Simulation summary

Pd1 Pt1 Si1 (#38), neutral silicon vacancy defect (Vac_Si) (next to 5 Pd and 4 Pt), 36-atom cell, from the pure elements | r2SCAN+rVV10 (remark: doubtful: it includes the strain energy of another functional's geometry) | ΔE_f: 2.64 eV
As1 Ga2 Sb1 (#156), neutral antisite antimony on the gallium sublattice (Sb_Ga) (next to 1 As and 3 Sb), 36-atom cell, from the pure elements | DFT-PBE (remark: doubtful: it includes the strain energy of another functional's geometry) | ΔE_f: 2.02 eV